Calculated properties

compound  space group  case  theory  remark  result
adsorbate-free Ru(0001)  -  band of the C-O stretch of CO bonded to W (the lower in wavenumber of 2 such; 2 modes per cell) at the reacting site after the step W(CO)6 → W(CO)5* + CO*, supercell cross-section 1.0 nm²  r²SCAN+rVV10  such values missed their lab check in r2SCAN+rVV10; the product may have lower forms  intensity-weighted mean harmonic frequency 2047 cm^-1
SiHF3* → SiF3* + H* on Pt(111)  -  -  RPBE//rev-vdW-DF2  the path may rise further; it probably has a faster way to split; only an estimate, as no saddle converged  E_a,app (from the gas-phase reactant) 0.75 eV
amorphous InZnO_x (In/Zn = 2/1)  -  O atom (bonded to 3 In; 2.74 Å from the defect) at interstitial H (charge -1; as H on metal; nearest metals Zn at 1.6 Å, Zn at 1.8 Å, Zn at 2.9 Å, In at 2.9 Å and In at 3.1 Å)  r2SCAN  not checked against measurements; a learned potential made the glass; usually not the lowest form at this charge; without the cell's charged background, about 0.2 eV higher per unit of positive charge; with the core hole its sign may differ  ΔE_B(O 1s, initial state) with respect to the pristine-film O average -0.35 eV; defect-induced initial-state shift in the O 1s binding energy of the same atom 0.04 eV
a-As2Se3  -  reaction As-As + HCl → As-Cl + H-As of one molecule with one As-As bond, at one 2.53 Å bond picked for a low product, with the attacked As bonded to 2 Se and 1 As, and the leaving As to 1 Se and 2 As at angles of 85° and 95° to the bond  r²SCAN+rVV10  a learned potential made the glass  ZPE correction to the energy of the unreacted molecule next to the bond (relative to the free gas and bare glass) 0.03 eV; zero-point energy correction to the transition-state energy relative to the free gas and the empty glass -0.07 eV; zero-point contribution to the energy of reaction (referenced to the isolated molecule and pristine glass) 0.05 eV
Er-doped polar orthorhombic HfO2 (Pca2₁) with Er on 6.25% of cation sites and charge-compensating vacancies on 1.56% of O sites  -  (001)-oriented film at -2% epitaxial strain, biaxial, one Hf30Er2O63 special quasirandom structure, uniform switching through the Pbcm phase, oxygen ions passing through the cation planes  r2SCAN  not checked against measurements  energy barrier for polarization reversal 156.1 meV per formula unit; energy of the switched state relative to the initial state, with the dopant sites unchanged 2.5 meV per formula unit; ½ΔP on switching, c-axis component 67.4 μC/cm²
amorphous In-Ga-Zn oxide (In:Ga:Zn = 1:3:6)  -  Zn atom (bonded to 3 O; to 4 O without the defect; 3.00 Å from the defect) at interstitial H (charge -1; as a hydroxyl; nearest metals Zn at 2.5 Å, Ga at 2.5 Å, Zn at 2.5 Å, Ga at 2.7 Å and Zn at 3.0 Å)  r2SCAN  such values missed their lab check; a learned potential made the glass; metals trap two of the electrons, and in HSE06 such forms are almost never as stable as charge +1; includes a lasting rearrangement of the glass  ⁶⁷Zn quadrupole coupling C_Q (eQV_zz/h) 29.7 MHz; electric field gradient asymmetry parameter 0.40
the reaction SiOC(CF3)(CHC(CF3)(O))* → hfac* + Si* on Rh(100)  -  hfac: hexafluoroacetylacetonate  RPBE//rev-vdW-DF2  not checked against measurements  Δ_rE for separately adsorbed species -0.13 eV
bare Cu2O(111)  -  reaction ZnEt2 → ZnEt* + Et* (dissociative adsorption), slab area 1.24 nm² per cell  HSE06-D3(BJ)//r²SCAN+rVV10  r2SCAN+rVV10 missed its lab check on barriers; the reference surface relaxed to a lower form  transition-state energy above the adsorbed reactants 0.36 eV; transition state energy E_TS referenced to the non-interacting reactants -1.67 eV; E_a,rev 0.13 eV
a-Nb2O5  -  reaction Nb-O + CH3OH → Nb-OCH3 + H-O of one molecule with one Nb-O bond, one site picked for a low-lying product, d(Nb–O) = 1.8 Å, ∠Nb–O–Nb = 142°, attacked Nb bound to 5 O, leaving O to 2 Nb  rev-vdW-DF2 on r²SCAN+rVV10 geometries  not checked against measurements; a learned potential made the glass; other bonds change too; the search is unsure in glasses with a metal  ΔE(free molecule + empty glass → pre-reaction complex) -0.41 eV
solution-phase reaction NH2OH + SiH(OH)2(GeH3) → SiH(OH)2(ONH2) + GeH4 (solvent: water)  -  1 M in pure H2O, no dissociation, no explicit solvent waters  ωB97M-V/SMD//B3LYP-D4  checked against only a few measurements  Gibbs free energy change for the reaction at 25 °C -100.0 kJ/mol; electronic energy difference ΔE_el (products minus reactants) -96.2 kJ/mol
heavily oxygen-doped SiGe (F-43m, 1.5×10²¹ dopant atoms/cm³ on 6.25% of the silicon sites)  -  ordered alloy, periodic array of neutral dopants, at the undoped r2SCAN lattice, site symmetry mm2, no spin-orbit coupling  LAK on r²SCAN geometries  not checked against measurements; the host is distorted throughout the cell; another form is close in energy, and other methods may prefer it  doping-induced shift of the lowest sublevel of the split valence band edge -0.305 eV; spectral weight (SW) of the lowest of the levels split from the top of the valence band 44 %; energy shift upon doping of the second-lowest component of the split valence band maximum 0.038 eV; share of the valence-band-edge spectral weight in the second-lowest split level 28 %; third-lowest valence band edge sublevel shift on doping 0.908 eV; percentage spectral weight of the third-lowest split VBM level 13 %
wurtzite AlN  P63mc  Be on Al's site next to interstitial H, charge 0, atom: N with 1 H at 1.02 Å and 3 Al at 1.89 Å, 1.0 Å from the defect  r²SCAN ΔSCF  such values missed their lab check  E_B(N 1s) − E_B(N 1s, perfect crystal) 1.00 eV; N 1s BE shift due to initial-state effects, relative to the perfect lattice 0.63 eV; final-state contribution to the N 1s core-level shift relative to the perfect crystal 0.37 eV